Calculated properties

With PET-OMAD-S (machine-learned potential), we obtain for As2 Ca1 Zn2 in P-3m1, No. 164 an elastic constant C44 of 26.88 GPa, a Poisson's ratio from the Hill-averaged bulk and shear moduli of 0.262, a longitudinal wave velocity of the polycrystalline aggregate of 4.577 km/s, an isotropic aggregate VS of 2.600 km/s and a θD from the mean sound velocity of 315.2 K. With SCAN, we obtain for Pb4Ge3Sn in P3m1 a formation enthalpy of 0.2 eV atom⁻¹.